Q: What does hybrid DFT (HSE06) give for Mn3O2F4 (space group P42/mnm) (remark: with a line 91% as strong at 355 cm⁻¹)?
A: The strongest IR-active phonon frequency from the HSE06 hybrid functional is 618 cm-1.

Task: estimate the hybrid DFT (HSE06) result for Cu2CoSiO5 (space group C2/m) (remark: with a line 88% as strong at 890 cm⁻¹).
Answer: strongest IR-active phonon frequency from the HSE06 hybrid functional 934 cm-1